{"compound": "TiBaO", "space_group": "Cmcm, No. 63", "method": "r2SCAN meta-GGA", "remark": "the magnetic order is undecided", "net spin moment [μ_B/atom]": 0.01}
{"compound": "Na7CsS20", "space_group": "Pm, No. 6", "method": "HSE06 hybrid DFT", "net spin moment [μ_B/atom]": 0.00}